Simulation summary

Calculations on BaPd2Pt2Ag in Imm2 with SevenNet-0 (machine-learned potential) yield a polycrystalline shear modulus in the Voigt-Reuss-Hill approximation of 27.23 GPa, a VRH Young's modulus of 74.89 GPa, an isotropic Poisson ratio (VRH) of 0.375, a v_L (polycrystal) of 3.403 km/s, a transverse elastic wave velocity in the polycrystal of 1.520 km/s and a θ_D from elastic constants of 188.3 K.
Calculations on Hf2AuCu in P4/mmm with PET-OMAD-S (machine-learned potential) yield a polycrystalline shear modulus in the Voigt-Reuss-Hill approximation of 20.29 GPa, a VRH Young's modulus of 57.82 GPa, an elastic stiffness coefficient c11 of 142.8 GPa, an elastic stiffness coefficient c12 of 119.5 GPa, an elastic stiffness coefficient c13 of 139.6 GPa and an elastic stiffness coefficient c33 of 153.8 GPa.
Calculations on W₂InScO₈ in P3̄m1 with PET-OMat-S (machine-learned potential) yield a polycrystalline shear modulus in the Voigt-Reuss-Hill approximation of 16.14 GPa, a VRH Young's modulus of 41.45 GPa, an elastic stiffness coefficient c11 of 85.19 GPa, an elastic stiffness coefficient c12 of 39.94 GPa, an elastic stiffness coefficient c13 of 15.07 GPa and an elastic stiffness coefficient c33 of 29.41 GPa.
With DFT-PBEsol, we obtain for AlGaInBAsN₃ in P1 a polycrystalline shear modulus in the Voigt-Reuss-Hill approximation of 74.91 GPa, a VRH Young's modulus of 193.0 GPa, a maximum zone-centre phonon frequency ω_max of the modelled cell of 820.2 cm-1, an E_mix (ref. InGaAlBAs₄ and InGaAlBN₄, both I4̄) of 203.6 meV/atom, an isotropic Poisson ratio (VRH) of 0.288 and a v_L (polycrystal) of 6.698 km/s.
Calculations on YSc₅N₆ in Pmmm with DFT-PBEsol yield a polycrystalline shear modulus in the Voigt-Reuss-Hill approximation of 154.3 GPa, a VRH Young's modulus of 369.2 GPa, an isotropic Poisson ratio (VRH) of 0.197, a v_L (polycrystal) of 9.329 km/s, a transverse elastic wave velocity in the polycrystal of 5.734 km/s and a θ_D from elastic constants of 829.2 K.
Calculations on SnSbSe in Pmn2₁ with PET-MAD-S 1.6 (machine-learned potential) yield a polycrystalline shear modulus in the Voigt-Reuss-Hill approximation of 12.91 GPa, a VRH Young's modulus of 34.88 GPa, an isotropic Poisson ratio (VRH) of 0.351, a v_L (polycrystal) of 3.136 km/s, a transverse elastic wave velocity in the polycrystal of 1.502 km/s and a θ_D from elastic constants of 160.2 K.
With hybrid DFT (HSE06), we obtain for Sn₄AuCu₃Sb₄ in P4̄3m a polycrystalline shear modulus in the Voigt-Reuss-Hill approximation of 15.23 GPa, a VRH Young's modulus of 42.51 GPa, an E_mix (ref. AuSnSb and CuSnSb, both F4̄3m) of 9.161 meV/atom and an isotropic Poisson ratio (VRH) of 0.396.
Calculations on PbZn₂SrTeSe₃ in Pm with PET-OMAD-S (machine-learned potential) yield a polycrystalline shear modulus in the Voigt-Reuss-Hill approximation of 18.71 GPa, a VRH Young's modulus of 48.83 GPa, an isotropic Poisson ratio (VRH) of 0.305, a v_L (polycrystal) of 3.374 km/s, a transverse elastic wave velocity in the polycrystal of 1.786 km/s and a θ_D from elastic constants of 195.8 K.
Calculations on Ge₃Si₆C in Cm with MACE-MPA-0 (machine-learned potential) yield a polycrystalline shear modulus in the Voigt-Reuss-Hill approximation of 41.77 GPa, a VRH Young's modulus of 106.0 GPa, an isotropic Poisson ratio (VRH) of 0.269, an estimated Vickers hardness (empirical correlation) of 6.307 GPa, a v_L (polycrystal) of 6.154 km/s and a transverse elastic wave velocity in the polycrystal of 3.458 km/s.
Calculations on La₂MgSr in Pmm2 with PET-OMat-S (machine-learned potential) yield a polycrystalline shear modulus in the Voigt-Reuss-Hill approximation of 9.99 GPa, a VRH Young's modulus of 25.64 GPa, an isotropic Poisson ratio (VRH) of 0.284, a v_L (polycrystal) of 2.746 km/s, a transverse elastic wave velocity in the polycrystal of 1.509 km/s and a θ_D from elastic constants of 150.4 K.
Calculations on Cu₂LiAsS₄ in I4̄2m with SevenNet-0 (machine-learned potential) yield a polycrystalline shear modulus in the Voigt-Reuss-Hill approximation of 13.47 GPa, a VRH Young's modulus of 36.95 GPa, an elastic stiffness coefficient c11 of 59.19 GPa, an elastic stiffness coefficient c12 of 41.05 GPa, an elastic stiffness coefficient c13 of 43.09 GPa and an elastic stiffness coefficient c33 of 57.86 GPa.
Calculations on Al₃Nb₂Hf₂ in P6/mmm with PET-OMat-S (machine-learned potential) yield a polycrystalline shear modulus in the Voigt-Reuss-Hill approximation of 79.02 GPa, a VRH Young's modulus of 198.1 GPa, an elastic stiffness coefficient c11 of 245.1 GPa, an elastic stiffness coefficient c12 of 82.35 GPa, an elastic stiffness coefficient c13 of 81.12 GPa and an elastic stiffness coefficient c33 of 226.2 GPa.